Calculated properties

At the r2SCAN meta-GGA level, an O atom (bonded to 3 In and 1 Zn; to 2 In and 2 Zn without the defect; 2.83 Å from the defect) at an O vacancy holding one H (charge -1; as H on metal; the missing O was bonded to 2 In and 1 Zn; nearest metals In at 1.9 Å, In at 2.0 Å, In at 2.6 Å, Ga at 3.2 Å and Ga at 3.3 Å) in amorphous phase of InGaZnO4 (270 K/ps quench) (remark: not checked against measurements; a learned potential made the glass; metals trap two of the electrons, and in HSE06 such forms are almost never as stable as charge +1; includes a lasting rearrangement of the glass; without the cell's charged background, about 0.2 eV higher per unit of positive charge; with the core hole its sign may differ) shows an initial-state oxygen 1s core-electron binding energy minus its mean value in the film without defects of 0.00 eV and an O 1s binding energy shift without final-state effects, relative to the same atom in the absence of the defect of 0.26 eV.